Computed values

When Y8SiBi3Te4 (space group R-3m) is calculated with r2SCAN+rVV10, the occupied Bi 6p band center relative to the Fermi level is -2.85 eV, the Te 5s orbital occupancy per atom is 1.6, the occupied Te 5s band center relative to the Fermi level is -12.60 eV, the Te 5p orbital occupancy per atom is 4.6 and the occupied Te 5p band center relative to the Fermi level is -4.27 eV.